Simulation summary

Task: estimate the r2SCAN+rVV10//rev-vdW-DF2 result for the reaction Rh(C2H4)2(acac)* → Rh(C2H4)2* + acac* on Rh(111) precovered with 5.7 NH per nm² (1.57 nm² cell, acac: acetylacetonate) (remark: the same calculation in rev-vdW-DF2 missed its lab check on clean surfaces' barriers; the barrier may be far too high, as the path may not begin at the reactant's lowest pose; the slab's lower magnetic state isn't used; it binds differently on the clean surface).
Answer: transition-state energy relative to that on the clean surface, both referenced to the gas phase 1.77 eV

Task: estimate the optB88-vdW//rev-vdW-DF2 result for the reaction CH3OH* → CH3O* + H* on Ir(111) precovered with 1.9 hfac per nm² (1.61 nm² cell, hfac: hexafluoroacetylacetonate) (remark: the same calculation in rev-vdW-DF2 missed its lab check on clean surfaces' barriers; the barrier may be too high, as the path starts above the reactants' lowest state; the clean surface's cell may differ in width).
Answer: transition-state energy relative to that on the clean surface, both referenced to the gas phase 0.10 eV

Q: What does rev-vdW-DF2 give for the formation of 2 H* from H2* on Mo(110) carrying 2.3 EtCp groups/nm² (surface cell area 1.75 nm²) (remark: this method missed its lab check on clean surfaces' barriers; the saddle has no imaginary mode on a rigid slab; the saddle is mainly another motion than the bond's breaking; the clean surface's cell may differ in width)?
A: The transition-state energy relative to that on the clean surface, both referenced to the gas phase is 0.17 eV.

Task: estimate the RPBE//rev-vdW-DF2 result for (CH3)2NNH2* → CH3N(CH2)NH2* + H* on Ru(0001) precovered with 4.9 C2H5/nm² (surface cell area 1.02 nm²) (remark: the layer has a lower arrangement that the search missed; the search may have missed a lower arrangement of the layer).
Answer: transition-state energy relative to that on the clean surface, both referenced to the gas phase 1.35 eV